HSE06 (partly with r²SCAN force constants) + T-matrix and Boltzmann transport predicts that Ni on Ga's site in beta-Ga2O3 (C2/m) (octahedral Ga site, charge +1, no free-carrier scattering, 1e20 defects/cm³) (remark: the same calculation in r2SCAN missed its lab check on dopants that give free carriers; the change in the bonds probably reaches beyond the atoms calculated; the longest shear waves are probably too slow) has a mean phonon-defect scattering rate from the mass change alone (1 THz) of 0.0020 ns⁻¹.

r²SCAN + T-matrix and Boltzmann transport gives F incorporated on the O sublattice in ZnInGaO4 (R3m, rhombohedral) (ordered model, (1 Ga + 3 Zn)-coordinated O site, charge +1, no free-carrier scattering, 1e20 defects/cm³) (remark: this method missed its lab check on dopants that give free carriers; the real, disordered material conducts heat much less well) a mean phonon-defect scattering rate from the mass change alone (1.5 THz) of 0.00096 ns⁻¹.